Simulation summary

## gas-phase dissociative ionization e⁻ + RuCp(CO)2 → RuCp(CO) + CO⁺ + 2 e⁻
r²SCAN-D4//ωB97X-D3(BJ) results
remark: not checked against measurements
0 K thermochemical limit for the reaction: 16.44 eV

## gas-phase dissociative ionization e⁻ + SeH(OtBu) → SeH⁺ + OtBu + 2 e⁻
ωB97M-V//ωB97X-D3(BJ) results
remark: not checked against measurements
0 K thermochemical limit for the reaction: 11.93 eV

## the gas-phase dissociative ionization e⁻ + CHCl → CH + Cl⁺ + 2 e⁻
ωB97M-V//ωB97X-D3(BJ) results
remark: a ground state's spin is unsure
0 K thermochemical limit for the reaction: 17.09 eV

## gas-phase electron-impact dissociative ionization e + BrF₂ → BrF⁺ + F + 2e
ωB97M-V//ωB97X-D3(BJ) results
remark: not checked against measurements
0 K thermochemical limit for the reaction: 12.85 eV

## gas-phase dissociative ionization e⁻ + RhCp(CO)(py) → RhCp(CO) + pyridine⁺ + 2 e⁻, py: pyridine
r²SCAN-D4//ωB97X-D3(BJ) results
remark: not checked against measurements; a ground state's spin is unsure
0 K thermochemical limit for the reaction: 10.45 eV

## gas-phase dissociative ionization e⁻ + MoCl3(OMe) → MoCl2(OMe) + Cl⁺ + 2 e⁻
r²SCAN-D4//ωB97X-D3(BJ) results
remark: not checked against measurements
0 K thermochemical limit for the reaction: 16.61 eV

## gas-phase EI fragmentation Si(O)H₂ + e⁻ → [Si(O)H]⁺ (rearrangement ion) + H + 2e⁻
B2GP-PLYP-D3(BJ)//ωB97X-D3(BJ) results
remark: not checked against measurements
0 K thermochemical limit for the reaction: 9.74 eV

## gas-phase dissociative ionization e⁻ + FeCp(CO) → Fe(CO) + Cp⁺ + 2 e⁻
ωB97M-V//ωB97X-D3(BJ) results
remark: not checked against measurements; a ground state's spin is unsure
0 K thermochemical limit for the reaction: 12.44 eV